Calculated properties

Task: estimate the N12 result for orthorhombic ZnHg3S2TeSe (Imm2, orthorhombic).
Answer: V/N 27.2 A^3/atom

Q: What does DFT-r2SCAN give for copper substituting for manganese (CuMn) in tetragonal CsLiMnTe2 (I-4m2, tetragonal) (substituted fraction x = 1/5) (remark: not the ground state)?
A: The energy of substitution is 1.57 eV.

Q: What does DFT-PBEsol give for the hexagonal Ta2Fe3Ga(10-10) surface (P63/mmc, hexagonal) (8.3 Å thick film)?
A: The surface energy per unit area is 3.33 J/m^2.

Q: What does DFT-PBEsol give for hexagonal Nb5MoC6 (P-62m, hexagonal)?
A: The bulk modulus is 299 GPa.

Task: estimate the DFT-PBEsol result for the tetragonal CaZr4Zn5(101) surface (P4/mmm, tetragonal) (13.2 Å thick film).
Answer: theoretical energy band gap 0.00 eV

Task: estimate the r2SCAN+SOC result for monoclinic W2MoAl8 (C2/m, monoclinic) (remark: doubtful: the average over energy may be far from the value at the Fermi level itself, and can even change the other way).
Answer: D(E) averaged from about 0.4 eV below to about 0.4 eV above E_F 0.195 states/eV per atom

Task: estimate the r2SCAN-L result for the monoclinic Ir8Rh2Co(001) surface (C2/m, monoclinic) (11.6 Å thick film) (remark: doubtful: it includes the strain energy of another functional's geometry).
Answer: surface energy per unit area 2.78 J/m^2

Task: estimate the DFT-HSE06 result for the (010) surface of Cd2SeTe (Cm) (11.1 Å film).
Answer: avg. NN distance r_NN 2.673 Å, extent of the slab's atomic coordinates along the surface normal 9.596 Å and minimum interatomic distance 2.572 Å